formula & symmetry & case & method & remark & result \\
\hline
Ti$_2$Nb$_2$CN$_3$ & Imm2 & - & rSCAN & doubtful: it includes the strain energy of another functional's geometry & energy of formation -1.4 eV per atom \\
MgCdZnTe3 & Cm & - & PBEsol & - & volume 32 Å³ per atom \\
Ti2Cd & I4/mmm & - & PBEsol & - & density of states within about 0.2 eV of the Fermi level 0.649 states/eV per atom; mean Fermi velocity 2.878 10⁵ m/s \\
Ag$_2$GaBO$_4$ & I$\bar{4}$ & - & PBEsol+D3(BJ) & - & calculated band gap 0.4 eV \\
Ca$_2$Al$_2$S$_5$ & Ima2 & - & r²SCAN & - & static permittivity 14 \\
CsRbAuBi & Ama2 & - & r²SCAN+D3(BJ) & - & calculated smallest direct gap 1.169 eV \\
K$_4$CdN$_2$ & R$\bar{3}$m & - & PBEsol & - & volume 25 Å³ per atom \\
Mg2ScCu3 & P4/mmm & on the lattice of Mg2ScPd3 & HSE06 & without LO-TO splitting & top optical phonon 278 cm⁻¹ \\
TiTa$_2$Sb & P4$_2$/mmc & - & r²SCAN & - & energy of formation -0.2 eV per atom \\
NaY$_2$AgSe$_4$ & P2/m & external pressure of 3 GPa & r²SCAN & - & static permittivity 16 \\
Cu3Ni & I4/mmm & on the lattice of Cu3Al & r²SCAN-L & - & density of states within about 0.2 eV of the Fermi level 0.527 states/eV per atom; mean Fermi velocity 4.902 10⁵ m/s; largest spin moment on one atom 0.000 μB \\
MgCuTe2 & Amm2 & - & HSE06 & - & energy of formation -0.4 eV per atom \\
Cs$_5$K$_3$S$_2$Se$_2$ & Cm & uniaxial strain ε = +2.4% along [100] & r²SCAN & without LO-TO splitting & top optical phonon 175 cm⁻¹ \\
MnMo$_4$ & R$\bar{3}$m & - & WC & not the ground state & density of states within about 0.2 eV of the Fermi level 1.060 states/eV per atom; spin polarisation near the Fermi level 43.57 %; largest spin moment on one atom 2.266 μB \\
Au3AsTe4 & I-42m & +2.25% biaxial strain in the (001) plane & r²SCAN & without LO-TO splitting & top optical phonon 167 cm⁻¹ \\
Cd$_3$Zn$_3$S$_2$Te$_4$ & Cm & - & Stillinger-Weber (force field) & - & volume 28 Å³ per atom \\